First-principles data

crystal & theory & remark & log10 of the forward rate constant in s⁻¹ (200 °C) & log10 of the forward rate constant in s⁻¹ (300 °C) & log10 of the forward rate constant in s⁻¹ (400 °C) & log10 of the backward rate constant in s⁻¹ (300 °C, per site at unit coverages) \\
\hline
reaction Ru(cyclo[C(CH2)CHCHCHCH])(MeCp)* → Ru(MeCp)* + cyclo[C(CH2)CHCHCHCH]* on Ru(0001) & harmonic transition-state theory on r²SCAN+rVV10//rev-vdW-DF2 & the same calculation in rev-vdW-DF2 missed its lab check on barriers & 12.6 & 12.7 & 12.8 & 4.0 \\